Computed values

formula & symmetry & case & theory & remark & result \\
\hline
bare W(110) & - & reaction Hf(OtBu)4 → Hf(OtBu)3* + OtBu* (Hf(OtBu)4 = tetrakis(tert-butoxo)hafnium) at a full inhibitor layer of butylphosphonic acid (bound by BuPO3H2 → PC4H10O3* + ½ H2; 5.4 per nm²), less one molecule per cell,, 1.48 nm² cell & optB88-vdW//r²SCAN+rVV10 & not checked against measurements; a surface atom is drawn up, over an unknown barrier; from a constrained structure, not a true saddle; the inhibitors move aside, over an unknown barrier; the reference layer relaxed to a lower form & energy of the transition state with respect to the separated reactants 9.37 eV; reaction barrier from the adsorbed state 10.51 eV; shift of the transition-state energy by the inhibitor, inhibited less uninhibited surface, each at its best site 11.79 eV \\
tetragonal rutile SnO₂ & - & vanadium atom occupying a tin lattice site, charge +1, no free-carrier scattering, 1e20 defects/cm³, averaged over directions & PBEsol (partly with r²SCAN force constants) + T-matrix and Boltzmann transport & the same calculation in r2SCAN missed its lab check on dopants that give free carriers; the defect's scattering is probably a little low; the change in the bonds probably reaches beyond the atoms calculated & lattice thermal conductivity κ_L at 300 K including only the force-constant perturbation of the defect 29.3 W m-1 K-1 \\
clean (101) face of TiO₂ in the anatase structure & - & C atom (in C3H9Si; bonded to 3 H and Si; one of 3 alike) of the adsorbed product of the step SiMe3(NMe2) → SiMe3* + NMe2*, coverage 0.86 per nm² & r²SCAN ΔSCF on r²SCAN+rVV10 geometries & not checked against measurements; the product may have lower forms & ΔBE(C 1s) vs. C bonded to 3 H and 1 Si in Me3SiNMe2(g) -0.14 eV; initial-state shift ΔE_init(C 1s) relative to C bonded to 3 H and Si in a free Me3SiNMe2 molecule 1.10 eV; core-hole screening contribution to the C 1s BE shift with respect to C bonded to 3 H and one Si in the free Me3SiNMe2 molecule -1.24 eV \\
Li₂Tl & Cmcm & r2SCAN structure, axes a < c < b & r²SCAN + spin-orbit coupling & - & G/A (ballistic) across (001) 0.526 ×10¹⁵ S/m²; G/A (ballistic) across (100) 0.443 ×10¹⁵ S/m²; G/A (ballistic) across (010) 0.296 ×10¹⁵ S/m²; G/A (ballistic) across (110) 0.434 ×10¹⁵ S/m²; G/A (ballistic) across (101) 0.478 ×10¹⁵ S/m²; G/A (ballistic) across (011) 0.496 ×10¹⁵ S/m² \\
Ta₅N₆ & P6₃/mcm & point defect Cuᵢ & RPBE on r²SCAN geometries & not checked against measurements & Cu defect formation energy (reference: elemental bulk Cu) 2.95 eV \\
amorphous In-Ga-Zn oxide (In:Ga:Zn = 10:1:1) & - & Zn atom (bonded to 5 O at 1.99 to 2.09 Å), defect-free, quenched sample 4 & r2SCAN & such values missed their lab check; a learned potential made the glass & QCC C_Q for Zn-67 20.4 MHz; quadrupolar asymmetry 0.61 \\
beta-Si₃N₄ (0001) (clean surface) & - & C atom (bonded to 3 H and Al, and to Si of the surface) of intact adsorbed AlMe2Cl, coverage 0.67 per nm² & HSE06 ΔSCF on r²SCAN+rVV10 geometries & not checked against measurements; the surface is metastable, as it has a lower form; at best metastable, as a reacted form is lower & ΔBE(C 1s) vs. C bonded to 3 H and Al in AlMe2Cl(g) 1.24 eV \\
2H-MoS₂ (P63/mmc) with a substitutional As_S density of 7.7×10²⁰ cm⁻³ (2.08% of the S sublattice) & - & bulk layered crystal, periodic array of neutral dopants, at the undoped r2SCAN+rVV10 lattice, no spin-orbit coupling & TASK on r²SCAN+rVV10 geometries & not checked against measurements & Fermi-surface band velocity as a fraction of the undoped band's, corrected for folding by the dopant superlattice 0.97; Bloch character of the unfolded band at the Fermi energy 90 %; relative As weight in the band's Fermi-surface states 3.4 %; projected weight of the undoped band on the atom to be replaced, at the Fermi surface 0.7 % \\
Re & P63/mmc & S on Re's site at the I2 stacking fault on (0001) & r2SCAN & this method missed its lab check; the reference site may not be converged; a lower structure may be missing & Δγ per 1% of sites (dilute random solution estimate) 19.6 mJ/m² \\
interstitial H in amorphous InGaZnO4 of low density (5.24 g/cm³) & - & 168-atom sample no. 5 & HISS + transition-state theory with r²SCAN prefactors & a learned potential made the glass; the activation energy is too high, to judge by measurements & log10(D [cm²/s]) (q = +1, T = 100 °C) -19.0; log10(D [cm²/s]) (q = +1, T = 200 °C) -15.0; log10(D [cm²/s]) (q = +1, T = 300 °C) -12.6; log10(D [cm²/s]) (q = +1, T = 400 °C) -10.9 \\
gaseous TaCl4(NMe2)⁻ & - & doublet, anion of: tetrachloro(dimethylamido)tantalum & ωB97X-D3(BJ) & - & max. bond angle Cl-Ta-N 109 degrees \\
(2×1) Si(100) with H on every dimer atom, one each & - & etch step (*Si)2(*SiH)SiCl + Cl2(g) → (*Si)2SiCl2 + *SiHCl (Cl2 breaking the Si-Si dimer bond), 1.18 nm² cell & transition-state theory on HSE06-D3(BJ)//r²SCAN+rVV10 with a CCSD(T) cluster correction & r2SCAN+rVV10 missed its lab check on barriers; a lower path may exist & lg(r/s⁻¹) per free surface site at 25 °C, starting from the gas at a pressure of 1 Torr -6.6; lg(r/s⁻¹) per free surface site at 250 °C, starting from the gas at a pressure of 1 Torr -2.6; lg(r/s⁻¹) per free surface site at 600 °C, starting from the gas at a pressure of 1 Torr -0.3; log10(k/s⁻¹) from the adsorbed state at 25 °C -1.1; log10(k/s⁻¹) from the adsorbed state at 250 °C 4.6; log10(k/s⁻¹) from the adsorbed state at 600 °C 7.7 \\